DFT results

Compound; Symmetry; System; Method; Energy relative to the unstrained cell [meV/atom]; Mean in-plane stress, positive in tension [GPa]
LaLuTaNbO₈; P2; +2% biaxial strain parallel to (010), zero out-of-plane strain; MACE-MPA-0 (machine-learned potential); 11.43; 6.655
alpha-AlF3; R-3c; +3% biaxial strain in the (0001) plane, other dimensions held; DFT-PBE; 4.211; 1.805
beta-Ga₂O₃; C2/m; +3% equibiaxial strain in (100); GFN1-xTB (tight binding); 6.515; 2.530
HfPtSe₄; C2/m; +2.4% equibiaxial strain in (100); PBE+D3(BJ); 8.124; 2.428
BaO6BrCl; Cc; +2.4% biaxial strain in the (010) plane, other dimensions held; MACE-MPA-0+D3(BJ) (machine-learned potential); 4.163; 1.388
Ge₂Y₂Te₅; P3̄m1; -1.5% equibiaxial strain in (0001); rVV10; 3.370; -1.138
Hf2ZrNbO8; Pmm2; +1% biaxial strain in the (001) plane; PET-OMat-S (machine-learned potential); 3.705; 5.208
Bi3SbTe6; R3m; -0.5% biaxial strain in the (0001) plane; r2SCAN+D3(BJ); 0.391; -0.351
zinc-blende AlN; -; +1% equibiaxial strain in (111); PET-OMAD-S (machine-learned potential); 3.064; 4.533
β-Si₃N₄; P6₃/m; +1.5% biaxial strain parallel to (0001), zero out-of-plane strain; PET-MAD-S 1.6 (machine-learned potential); 8.296; 8.323
MgZnO2; P3m1; +0.8% biaxial strain in the (0001) plane; rigid-ion Morse (force field); 0.661; 1.092
Pt₄Ni₂Ge₂Si; Amm2; -1% equibiaxial strain in (001); PET-OMat-S (machine-learned potential); 2.095; -2.308